Simulation summary

Q: What does PBE0-D3(BJ)/SMD//B3LYP-D4 give for the aqueous cleavage of the Si-N bond of SiCl(OH)2-NHSiH3 (a cluster model of nitride with leftover Cl) by H2PO4⁻ (associative pathway, 3 additional explicit waters, etchant concentration 1 mol/L) (remark: this method missed its lab check)?
A: The complexation free energy at 25 °C (reactant complex minus separated reactants) is -0.4 kJ/mol, the Gibbs energy of activation Δ‡G for TS1 measured from the isolated reactants (formation of the Si-O bond, 25 °C) is 17.4 kJ/mol, the relative free energy ΔG of the adduct IM1 at 25 °C (separated reactants taken as zero) is 2.4 kJ/mol, the Gibbs free energy change from the isolated reactants to the second transition state (hydrogen transfer) at 25 °C is 20.6 kJ/mol, the ΔG(IM2) relative to isolated reactants (adduct, T = 25 °C) is -9.6 kJ/mol and the ΔG‡ for Si-N bond cleavage via TS3 measured from the separated reactants at 25 °C is 10.3 kJ/mol.

Task: estimate the transition-state theory on r2SCAN+rVV10 result for one N2 molecule in amorphous phase of MgAl2O4 (at one cell's bottleneck, in a ring of 3 Al, 3 Mg and 6 O atoms, centred 1.55 Å from the nearest atom of the undisturbed glass, closest contact N to Mg 2.11 Å) (remark: not checked against measurements; a learned potential made the glass; bonds of the glass change; a lower path may be missing; uncertain by an order of magnitude or more; a real film may be far more permeable).
Answer: log_10 of the 25 °C dilute-gas permeability through that cell, expressed in mol s⁻¹ m⁻¹ Pa⁻¹ -79.7, log_10 of the 200 °C dilute-gas permeability through that cell, expressed in mol s⁻¹ m⁻¹ Pa⁻¹ -56.0 and log_10 of the 400 °C dilute-gas permeability through that cell, expressed in mol s⁻¹ m⁻¹ Pa⁻¹ -43.9

Task: estimate the DD-r2SCAN result for Ge on Si's site next to Ge on Si's site in beta-Si3N4 (space group P63/m) (net spin 1 μB at charge -1 and 0 μB at charge -2, in a metastable form at charge -2) (remark: one charge is never the lowest (negative U); such values missed their lab check).
Answer: Franck–Condon energy E_FC in final charge state -1, from the ground-state geometry of initial charge state -2 1.63 eV, Huang–Rhys factor S for relaxation in charge state -1 from the geometry of charge state -2 38, energy of the effective phonon mode at charge -1, 1D configuration coordinate for the -1/-2 transition 39 meV, Franck–Condon energy E_FC in final charge state -2, from the ground-state geometry of initial charge state -1 1.38 eV, Huang–Rhys factor S for relaxation in charge state -2 from the geometry of charge state -1 29 and energy of the effective phonon mode at charge -2, 1D configuration coordinate for the -1/-2 transition 43 meV

Q: What does PBEsol ΔSCF on HSE06 geometries give for a Si atom (bonded to 3 O at 1.58 Å and 1 H at 1.61 Å; bonded to the added H; 5.1 Å into the amorphous SiO2 from the interface) at an O vacancy with added H (charge +1; 5.7 Å into the amorphous SiO2 from the interface) in a stack of a-SiO2 on a-InGaZnO4 (model 2) (remark: atoms' shifts narrowly missed their lab check; one small model of the interface; a final state kept from drawing electrons into an empty level; the frozen core made Si's shifts 12% too large in test molecules)?
A: The Si 2p core-level shift (CLS) referenced to the same atom in the defect-free cell is 1.35 eV, the Si 2p chemical shift due to initial-state effects, relative to the same atom in the defect-free system is 1.68 eV and the final-state component of the Si 2p CLS vs. the same atom in the defect-free cell is -0.33 eV.

Task: estimate the optB88-vdW//rev-vdW-DF2 result for dissociation of adsorbed H2 into 2 adsorbed H on Ir(111) precovered with 2.5 N,N'-dimethylacetamidinate per nm² (1.61 nm² cell, Me-amd: N,N'-dimethylacetamidinate) (remark: not checked against measurements).
Answer: ΔE_rxn (species adsorbed separately) -0.78 eV

Q: What does transition-state theory with Eckart tunneling on r2SCAN-D4//ωB97X-D3(BJ) give for Rh(CH2CHCH2)(CO) + H2S → RhH(CH2CHCH2)(SH)(CO) (gas phase, oxidative addition) (remark: the same calculation in ωB97M-V missed its lab check on rates; in ωB97M-V at 300 °C it's limited by collisions, so only an upper bound; part of the path wasn't followed, so the barrier may be higher; overstated, as the saddle lies below the reactants; may be far slower at low pressure)?
A: The log10 of the high-pressure-limit rate constant (cm³ molecule⁻¹ s⁻¹) at 100 °C is -9.4, the log10 of the high-pressure-limit rate constant (cm³ molecule⁻¹ s⁻¹) at 200 °C is -9.3, the log10 of the high-pressure-limit rate constant (cm³ molecule⁻¹ s⁻¹) at 300 °C is -9.3 and the log10 of the high-pressure-limit rate constant (cm³ molecule⁻¹ s⁻¹) at 400 °C is -9.3.

Task: estimate the r²SCAN result for erbium-doped tetragonal ZrO2 (space group P42/nmc) with Er on 6.25% of its cation sites and compensating vacancies on 1.56% of its O sites (epitaxial constraint: polar phase (001), biaxial strain 0%, orientation of lowest energy for this phase, 1 SQS, Zr30Er2O63) (remark: the same calculation in r2SCAN+rVV10 missed its lab check).
Answer: energy difference from the polar Pca2_1 film, E − E_film(Pca2_1) 13.1 meV per formula unit

Task: estimate the r2SCAN with HSE06 band edges result for interstitial Ta in MgZnO2 (space group Pmc21) (an ordered alloy) (remark: a lower state may be missing; spin-orbit coupling matters here, and is left out; less sure for a partly filled d or f shell; an unsure finite-size correction; the host's gap may be too narrow).
Answer: (3+/+) level relative to the valence band maximum 3.18 eV and (3+/+) level's depth below the conduction band minimum 0.69 eV

Q: What does HSE06 on r2SCAN geometries give for Si on In's site at the In core of the perfect 60° dislocation in InP (space group F-43m, #216) (Burgers vector 1/2⟨110⟩, line along ⟨110⟩, glide plane (111), core structure: glide set, with a 5/7 ring and a single period, one defect per 16.7 Å of line) (remark: not checked against measurements; includes the potential of a charged line, which depends on the cell)?
A: The core-site defect level (+1/-1) above bulk E_v is 1.12 eV.

Task: estimate the PBEsol on r2SCAN+rVV10 geometries result for a substrate-free ZrO2 film with a thickness of 6 cation layers, cut parallel to the (100) plane of the polar Pca21 crystal (polar c axis, 1×2 surface cell (51 Å²), unpassivated, 1 Ca_Zr + 1 V_O per cell, Ca in the subsurface (second) cation layer) (remark: not checked against measurements).
Answer: solution energy per Ca, taking up rock-salt CaO and giving off monoclinic ZrO2 0.411 eV per Ca and ΔE_vac(doped) − ΔE_vac(undoped) with ΔE_vac taken as dopant-side face minus far face 0.48 eV

Q: What does rev-vdW-DF2 give for the band of the C-O stretch of CO bonded to Ru (the higher in wavenumber of 2 such; one mode per cell) at the reacting site after the step O-Ru(C5H5)(CO)2* + H2O → O-Ru(OH)(CO)2* + CpH (earlier: RuCpEt(CO)2 binds at O-H and loses Et as C2H6) on (101) surface of α-cristobalite SiO2 with 4.9 Q³ silanols/nm² (A_cell = 1.6 nm²) (remark: not checked against measurements; the product may have lower forms)?
A: The surface-normal component of the infrared intensity per cell is 200 km/mol.

Task: estimate the r²SCAN result for an Mn atom dissolved interstitially in amorphous Si3N4 (charge +1 e, most stable site in each amorphous cell, cell-averaged) (remark: this method missed its lab check; a learned potential made the glass; the guest binds to a flaw of the glass in some cells).
Answer: minimum interatomic distance to Mn 2.03 Å

Task: estimate the HSE06 result for C_O-F_O in bixbyite In2O3 (charge 0, spin 1/2, about C1 symmetry, nucleus: C with 4 In at 2.11 to 2.33 Å, part of the defect and with the most spin) (remark: this charge is never the stable one).
Answer: smallest-magnitude principal value of the ¹³C hyperfine tensor -13.7 MHz, middle principal component of the carbon-13 HFC tensor (ordered by magnitude) -14.7 MHz, ¹³C hyperfine principal value A_zz (largest in magnitude) 152 MHz and core-polarization correction to the ¹³C Fermi-contact hyperfine coupling -65.5 MHz

Task: estimate the RPBE on rescaled r2SCAN geometries result for P trapped at a vacancy of Si in TaSi2 (space group P6222) (P next to 5 Ta and 7 Si, including the vacancy's formation, P taken from P2 gas, removed Si referred to the pure element) (remark: not checked against measurements).
Answer: heat of solution without zero-point correction -0.54 eV and E_sol incl. r2SCAN ZPE -0.51 eV

Q: What does GGA-PBEsol give for a single B adatom on Ru(10-10) (remark: not checked against measurements)?
A: The energy change on adsorbing an isolated atom on the surface (negative if bound) is -7.040 eV.

Q: What does HSE06 give for an In vacancy near the interface of Al2O3 on cation-terminated In0.5Ga0.5As(001) (3.3 Å into the In0.5Ga0.5As from interface 2, the lower cation-terminated (001) face of In0.5Ga0.5As against Al2O3, at a site bonded to 4 As) (remark: one site in one model; the defect moves or rebonds away from this site)?
A: The total spin magnetization in charge state -1 is 0.00 μ_B and the shortest distance between As atoms on opposite sides of the vacancy, charge state -1 is 3.82 Å.

Task: estimate the PBEsol + harmonic transition-state theory on rescaled RPBE geometries and vibrations result for C_i migration in Co (space group P63/mmc, #194) (ferromagnetic, along the fastest direction, in the (001) plane, CH4 and H2 partial pressures of 1 bar each, assuming a dilute solution and no compound formation) (remark: the same calculation in RPBE missed its lab check on diffusivities).
Answer: log10 permeability in atoms/(m·s) at 100 °C -11.9 and log10 permeability in atoms/(m·s) at 400 °C 6.1

Task: estimate the r2SCAN ΔSCF result for an O atom (neighbours Ga at 1.83 Å (which has 4 O), Ga at 1.91 Å (4 O), Zn at 1.99 Å (4 O); 2.49 Å from the defect) at interstitial H (charge -1; as H on metal; nearest metals Ga at 1.6 Å, Ga at 2.3 Å, Ga at 2.8 Å, Ga at 2.9 Å and Zn at 3.0 Å) in amorphous oxide of Ga and Zn in the atomic ratio 5:1 (remark: not checked against measurements; a learned potential made the glass; usually not the lowest form at this charge; without the cell's charged background, about 0.2 eV higher per unit of positive charge).
Answer: XPS chemical shift ΔE_b of the O 1s level relative to its mean in the defect-free film -0.31 eV

Q: What does DD-RSH-CAM give for a vanadium atom occupying an aluminum lattice site in ordered In0.125Al0.875N (space group Cm, #8) (chemically ordered alloy, 4b site, 4 N neighbors, mean bond length 1.90 Å) (remark: this method missed its lab check on levels)?
A: The emission linewidth at 300 K for electron capture by the +1 charge state is 0.69 eV.

Task: estimate the r2SCAN ΔSCF on r2SCAN+rVV10 geometries result for a Ga atom (bonded to 3 N, and to O of the surface) of intact adsorbed Ga(NMe2)3 on hydroxylated α-Al2O3(0001), with 15.3 bridging OH per nm² (coverage 0.73 per nm²) (remark: not checked against measurements).
Answer: core-level Ga 2p3/2 binding-energy shift (relative to Ga bonded to 3 N in gaseous Ga(NMe2)3) -1.05 eV, initial-state part of the Ga 2p3/2 shift (relative to Ga bonded to 3 N in gaseous Ga(NMe2)3) -0.43 eV and final-state (screening) part of the Ga 2p3/2 shift (relative to Ga bonded to 3 N in gaseous Ga(NMe2)3) -0.62 eV

Task: estimate the harmonic transition-state theory on RPBE//rev-vdW-DF2 result for the reaction Mo((CH3)3CN)2(N(CH3)2)2* → Mo(CH3C(CH2)(CH3)N)((CH3)3CN)(N(CH3)2)2* + H* on Mo(321) precovered with 1.8 (CH3)3CN per nm² (lateral cell area: 1.67 nm²) (remark: may be too fast, as any rise to the separated fragments isn't counted).
Answer: log10 of the reactive uptake coefficient at 300 °C, excluding site blocking by the layer -31.9

Task: estimate the HSE06-D3(BJ)//r2SCAN+rVV10 result for the reaction O-H* + SiH2(NEt2)2 → O-SiH2(NEt2)* + HNEt2 (first ligand exchange) on hydroxylated monoclinic ZrO2(-111), with 2.3 terminal OH, 2.3 bridging OH and 2.3 H2O per nm² (1.33 nm² cell) (remark: r2SCAN+rVV10 missed its lab check on barriers; a higher saddle may lie on the way; the saddle covers only part of the step).
Answer: E_a from an intermediate 0.27 eV, relative energy of the transition state (zero = separated reactants) -1.35 eV, reverse activation barrier measured from the adsorbed final state 0.24 eV and energetic span of the reaction path, desorption included (largest rise from any state to a later one) 0.64 eV

Q: What does G0W0@ωB97X-D3(BJ)//ωB97X-D3(BJ) give for gaseous Sn(OtBu)2 (name: bis(tert-butoxo)tin) (remark: not checked against measurements)?
A: The ionization energy of occupied level 8, counted from the highest, degenerate levels grouped is 12.5 eV, the ionization energy of occupied level 9, counted from the highest, degenerate levels grouped is 12.8 eV, the ionization energy of occupied level 10, counted from the highest, degenerate levels grouped is 12.9 eV, the ionization energy of occupied level 11, counted from the highest, degenerate levels grouped is 13.2 eV, the ionization energy of occupied level 12, counted from the highest, degenerate levels grouped is 13.6 eV and the ionization energy of occupied level 13, counted from the highest, degenerate levels grouped is 13.9 eV.

Q: What does HSE06-D3(BJ)//r2SCAN+rVV10 give for the etch step (*Ge)(*GeH)2Ge(OH) + H2O(g) + NH3(g) → (*GeH)2Ge(OH)2 + *GeH + NH3(g) (H2O breaking the Ge-Ge back bond, with NH3 as the proton's relay) on hydrogen-terminated germanium (110) with one Ge-H bond per top-layer atom (1.36 nm² slab model) (remark: its k-points omit Γ, so the gap may be too wide; the saddle covers only a later part of the step)?
A: The theoretical electronic gap of the thin slab model at the TS geometry, counting surface states is 2.31 eV.

Q: What does r2SCAN with semicore states give for a Ga atom (bonded to 4 O at 1.83 to 1.86 Å) (the highest in coupling of 3 such) in amorphous oxide of In and Ga in the atomic ratio 1:5 (pristine, quenched model 3) (remark: such values missed their lab check; a learned potential made the glass)?
A: The nuclear quadrupole coupling constant C_Q of ⁷¹Ga is 15.1 MHz.

Q: What does HSE06 give for a phosphorus atom occupying a carbon lattice site adjacent to a vanadium atom occupying a silicon lattice site in 4H-SiC (space group P63mc, #186) (lowest-energy configuration for each charge state) (remark: not checked against measurements)?
A: The (2+/+) level relative to the valence band maximum is 0.68 eV, the dε(+2/+1)/dP, referenced to the VBM is 11 meV/GPa and the pressure derivative of the (+2/+1) level depth below the conduction-band minimum is -9 meV/GPa.

Q: What does r²SCAN give for an O atom (bonded to 3 In; 2.64 Å from the defect) at interstitial H (charge +1; as a hydroxyl; nearest metals In at 2.5 Å, In at 2.5 Å, In at 2.8 Å, In at 3.0 Å and In at 3.3 Å) in non-crystalline In–Ga–Zn oxide with [In]:[Ga]:[Zn] = 4:1:1 (remark: such values missed their lab check; a learned potential made the glass)?
A: The ¹⁷O quadrupolar coupling constant C_Q is 4.20 MHz and the η (EFG) is 0.40.

Q: What does LDA on r2SCAN+rVV10 geometries give for a slab of hexagonal wurtzite Zn0.67Mg0.33O(0001) in contact on both sides with the B-terminated surface of short-circuited TiB2(0001) electrodes (t = 8 cation layers, ordered zigzag chains of minority cations, TiB2 (AlB2 type) strained to film, monodomain, abrupt interfaces) (remark: the same calculation in r2SCAN+rVV10 missed its lab check; the electrode is strained by up to 7.3%; an electrode reconstructed; carriers spilled into the film in r2SCAN+rVV10, so barriers and fields reflect a pinned band edge, not the interface; includes any change in the interface's bonding)?
A: The Δφ_Bn on switching P from pointing toward the electrode to pointing away from it is -2.07 eV.

Task: estimate the ωB97M-V/SMD//B3LYP-D4 result for the third transition state in the aqueous cleavage of the Si-Si bond of SiH(OSiH3)2-SiH3 (a cluster model of silicon's native oxide) by water (helped by NH3) (3 further explicit waters, etchant at 1 mol/L, associative path; at this point: H transfer).
Answer: IAO charge on the central Si atom 1.67 e and IAO charge on the leaving Si -0.09 e

Q: What does r²SCAN give for the 15 O atoms (those within 4 Å of the defect) at an O vacancy holding one H (charge -1; as H on metal; the missing O was bonded to 3 In and 1 Zn; nearest metals In at 2.1 Å, In at 2.1 Å, In at 2.4 Å, Zn at 2.4 Å and Zn at 3.0 Å) in amorphous InGaZnO4 (remark: not checked against measurements; a learned potential made the glass; it may ionize in a larger cell; metals trap two of the electrons, and in HSE06 such forms are almost never as stable as charge +1; without the cell's charged background, about 0.2 eV higher per unit of positive charge)?
A: The mean O 1s ΔBE (initial state, same atoms, defective minus defect-free) is -0.09 eV.

Task: estimate the r2SCAN+rVV10 result for an unsupported (011) nanosheet comprising 3 cationic layers of antipolar Pbca-Hf0.5Zr0.5O2 (Miller indices referred to a 10.0 × 5.2 × 5.1 Å cell, alternating Hf and Zr planes, clean surface) (remark: not checked against measurements; the film left that phase as it relaxed, and what it became depends on the search; the k-mesh can miss a band edge).
Answer: mean IE of the two faces 7.08 eV and depth of the conduction band minimum below the vacuum level, averaged over both faces 2.90 eV

Q: What does r2SCAN+rVV10 give for Mg-doped polar orthorhombic Hf0.25Zr0.75O2 (Pca2₁) with Mg on 6.25% of cation sites and charge-compensating vacancies on 3.12% of O sites (stress-free, single Zr23Hf7Mg2O62 special quasirandom structure, collective polarization reversal through the nonpolar tetragonal intermediate)?
A: The transition-state cell volume normalised by the number of cation sites is 33.47 Å3 and the theoretical band-gap energy (at the transition state) is 4.38 eV.